Crystal	Space group	Theory	Bulk elastic modulus [GPa]
HfTa3Mn3Fe4Zn	#156	r2SCAN	145